DFT results

DFT-r2SCAN run on amorphous InGaZnO4 of low density (5.53 g/cm³), Zn atom (bonded to 4 O; 2.96 Å from the defect) at an O vacancy holding one H (charge +1; as H on metal; the missing O was bonded to 1 In and 2 Ga; nearest metals Ga at 1.7 Å, In at 2.2 Å, Ga at 2.5 Å, Zn at 3.0 Å and Ga at 3.5 Å) (remark: not checked against measurements; a learned potential made the glass; without the cell's charged background, about 0.2 eV higher per unit of positive charge; with the core hole its sign may differ) finished: initial-state Zn 1s core-level shift (CLS) from the mean Zn binding energy in the defect-free film = -0.12 eV, initial-state zinc 1s core-electron binding energy minus that of the same atom without the defect = -0.05 eV